Task: estimate the r2SCAN result for β-Sn₃N₄.
Answer: conduction-band effective mass 0.11 m0

Task: estimate the PBE result for NaLaZr2O6 (space group P4/mmm) (remark: doubtful).
Answer: conduction-band effective mass 0.62 m0

Task: estimate the PBEsol result for In₂YLaO₆ (space group P3m1, No. 156).
Answer: conduction-band effective mass 0.32 m0

Q: What does SCAN give for tetragonal Ruddlesden-Popper Hf₂Sr₃O₇ (space group I4/mmm, No. 139) (at 6 GPa)?
A: The conduction-band effective mass is 0.49 m0.

Task: estimate the r²SCAN+rVV10 result for Lu3InN4 (space group C2/c).
Answer: conduction-band effective mass 0.32 m0

Task: estimate the r2SCAN result for α-PbCsI₃.
Answer: conduction-band effective mass 0.18 m0

Task: estimate the PBE result for AgCuK₄P₂ (space group C2/m, No. 12) (+1% biaxial strain in the (100) plane).
Answer: conduction-band effective mass 0.40 m0

Q: What does LAK give for rock-salt SrS (space group Fm3̄m, No. 225) (+3% uniaxial strain along [001], other dimensions held) (remark: doubtful)?
A: The conduction-band effective mass is 0.45 m0.

Task: estimate the LDA result for Rb₅SeCl₃ (space group P6̄2m, No. 189).
Answer: conduction-band effective mass 0.43 m0

Q: What does PBE give for ZrHfSrBaO₆ (space group F4̄3m, No. 216) (on the lattice of BaSrHfTiO6)?
A: The conduction-band effective mass is 0.47 m0.

Q: What does r²SCAN+D3(BJ) give for Al₈Se₅S₃ (space group P3m1, No. 156) (on the lattice of Ga8Se5S3)?
A: The conduction-band effective mass is 0.51 m0.

Q: What does PBE give for Cs2Rb2Cl3Br (space group P4mm)?
A: The conduction-band effective mass is 0.36 m0.

Task: estimate the r2SCAN result for Na5LiS6 (space group Amm2).
Answer: conduction-band effective mass 0.35 m0

Q: What does SCAN give for W₂CaBaO₈ (space group I4̄, No. 82) (at 15 GPa)?
A: The conduction-band effective mass is 2.14 m0.

Task: estimate the LDA result for CsI (space group Fm-3m).
Answer: conduction-band effective mass 0.33 m0
Measurements on CsI (CsCl type, Pm-3m) find an electron mass of 0.42 m_e (band mass, not polaron mass).

Q: What does PBEsol give for InNbO4 (space group Cmmm)?
A: The conduction-band effective mass is 0.62 m0.

Task: estimate the PBEsol result for Al₄P₃As (space group R3m, No. 160).
Answer: conduction-band effective mass 0.32 m0

Q: What does PBE give for LuAl3O6 (space group R3) (-1.6% uniaxial strain along [1-100])?
A: The conduction-band effective mass is 0.38 m0.

Q: What does mBJ give for Zn4S3Se (space group Pm)?
A: The conduction-band effective mass is 0.25 m0.

Q: What does LDA give for LaBiAl2O6 (space group R32)?
A: The conduction-band effective mass is 0.31 m0.

Q: What does vdW-DF give for CdInAlO4 (space group Imma)?
A: The conduction-band effective mass is 0.22 m0.

Q: What does AM05 give for Ti₃SrBa₂O₉ (space group Cmmm, No. 65)?
A: The conduction-band effective mass is 0.55 m0.

Task: estimate the PBE result for Al₂CS (space group R3m, No. 160) (-2.4% biaxial strain in the (0001) plane).
Answer: conduction-band effective mass 0.33 m0

Task: estimate the PBE result for Ti₂Ag₅F₁₃ (space group C2/m, No. 12) (remark: doubtful).
Answer: conduction-band effective mass 3.30 m0